Computed values

Bi12In3WO28 (P1) was studied in r2SCAN, where its volume equals 14.9 Å³ per atom.
AgHg2InTe4 (I-42m) was studied in PBEsol, where its volume equals 33.7 Å³ per atom.
Ca8BiMo15O32 (C2/m) was studied in r²SCAN+U, where its volume equals 13.1 Å³ per atom.
Within PBEsol, Zr3N2 (R-3c) is found to have a volume of 14.1 Å³ per atom.